Computed values

Task: estimate the DFT (PBEsol) result for tetragonal CrRh₄ (I4/mmm).
Answer: bulk modulus B_0 290 GPa